DFT results

a shorted capacitor of polar (Pca21) ZrO2 (111) between N-ended VN(111) electrodes, 6 cation planes thick, rock-salt VN strained to fit the film, abrupt single-domain model, polarization counted from cubic fluorite, at the interface that the polarization points toward / r2SCAN+rVV10 (remark: not checked against measurements; the electrode is strained by up to 6.5%; an electrode reconstructed) / areal density of contacts from the film's O to the electrode's V: 4.4 per nm² / shortest length of contacts from the film's O to the electrode's V: 1.75 Å / mean length of contacts from the film's O to the electrode's V: 1.83 Å / areal density of contacts from the film's Zr to the electrode's N: 6.6 per nm² / shortest length of contacts from the film's Zr to the electrode's N: 2.19 Å / mean length of contacts from the film's Zr to the electrode's N: 2.25 Å
a shorted capacitor of polar (Pca21) HfO2 (001) between N-ended VN(111) electrodes, 8 cation planes thick, rock-salt VN strained to fit the film, abrupt single-domain model, polarization counted from cubic fluorite, at the interface that the polarization points toward / r2SCAN+rVV10 (remark: not checked against measurements; an electrode reconstructed; the film reconstructed here) / areal density of contacts from the film's O to the electrode's V: 2.5 per nm² / shortest length of contacts from the film's O to the electrode's V: 1.89 Å / mean length of contacts from the film's O to the electrode's V: 1.95 Å / areal density of contacts from the film's Hf to the electrode's N: 15.3 per nm² / shortest length of contacts from the film's Hf to the electrode's N: 2.17 Å / mean length of contacts from the film's Hf to the electrode's N: 2.50 Å
tetragonal P4mm PbTiO₃(001) slab between two VN(001) contacts held at the same potential, 17 cation planes thick, ending in TiO2, rock-salt VN strained to fit the film, abrupt single-domain model, at the interface that the polarization points toward / r2SCAN+rVV10 (remark: not checked against measurements; the electrode is strained by up to 5.3%) / areal density of contacts from the film's O to the electrode's V: 13.3 per nm² / shortest length of contacts from the film's O to the electrode's V: 2.06 Å / mean length of contacts from the film's O to the electrode's V: 2.06 Å / areal density of contacts from the film's Ti to the electrode's N: 6.6 per nm² / shortest length of contacts from the film's Ti to the electrode's N: 2.13 Å / mean length of contacts from the film's Ti to the electrode's N: 2.13 Å